Calculated properties

Na<sub>2</sub>NiFeF<sub>7</sub> weberite, Co dopant on a Ni site (Co<sub>Ni</sub>), sublattice concentration 1/4 by DFT (r2SCAN) (remark: not the ground state) → unit cell dimension a 7.195 angstrom, b lattice parameter 10.26 angstrom, unit-cell edge length c 7.455 angstrom, average of the 6 shortest interatomic distances from the doping site 1.990 angstrom, relative change in volume per atom 0.424 %
Ta<sub>2</sub>Mo<sub>5</sub> (R-3m, no. 166), neutral Mo vacancy defect (Vac<sub>Mo</sub>) (next to 2 Mo and 6 Ta), Ta-rich case, periodic cell with 28 atoms by DFT (LDA) (remark: doubtful: it includes the strain energy of another functional's geometry) → ΔE<sub>f</sub> 3.85 eV